PdPtNi$_3$ in Pm by MS1 (remark: doubtful: it includes the strain energy of another functional's geometry) → alloy formation enthalpy from the Pm parent compounds Pt$_2$Ni$_3$ and Pd$_2$Ni$_3$ 3.026 meV per atom